Computed values

Calculations on orthorhombic InAuNiPd [Pmmm, No. 47] with rev-vdW-DF2 yield a formation energy of -0.2 eV per atom.
With N12, we obtain for triclinic GaAlMo<sub>4</sub>W<sub>2</sub> [P-1, No. 2] (P-1 ordering) (remark: doubtful: it includes the strain energy of another functional's geometry) a formation energy of -0.2 eV per atom.
With r2SCAN+rVV10, we obtain for tetragonal In<sub>2</sub>AgPSe<sub>2</sub> [I-4m2, No. 119] (remark: doubtful: it includes the strain energy of another functional's geometry) a formation energy of -0.4 eV per atom.
Calculations on orthorhombic AlSeCl [Pmmn, No. 59] with DFT (LDA) (remark: doubtful: it includes the strain energy of another functional's geometry) yield a formation energy of -1.2 eV per atom.
Calculations on CuSbTe3 [Cmc21] with MACE-MPA-0 (machine-learned potential) yield a formation energy of -0.1 eV per atom.
Calculations on monoclinic TaNb<sub>2</sub>C<sub>2</sub> [C2/c, No. 15] with BEEF-vdW yield a formation energy of -0.6 eV per atom.
With DFT (r2SCAN), we obtain for rhombohedral Y<sub>4</sub>SrTe<sub>5</sub> [R-3m, No. 166] a formation energy of -1.6 eV per atom.
With rev-vdW-DF2, we obtain for MgGeO3 [P4mm] a formation energy of -2.1 eV per atom. As measured, MgGeO3 (phase not stated) has a formation enthalpy of -1208.3 kJ/mol (298 K).
With DFT (r2SCAN), we obtain for tetragonal Al<sub>2</sub>Sr<sub>3</sub>O<sub>6</sub> [I4/mmm, No. 139] a formation energy of -3.2 eV per atom. Experiment gives Al2Sr3O6 (Pa-3) a formation enthalpy of -3544.7 kJ/mol (298 K).
With WC, we obtain for cubic AlFeRuCr [F-43m, No. 216] a formation energy of -0.2 eV per atom.
With MS-PBEl, we obtain for tetragonal Pd<sub>2</sub>TiZr [P4/mmm, No. 123] a formation energy of -0.6 eV per atom.
With DFT (LDA), we obtain for monoclinic Pt<sub>2</sub>SnSe<sub>6</sub> [C2/m, No. 12] (remark: doubtful: it includes the strain energy of another functional's geometry) a formation energy of -0.4 eV per atom.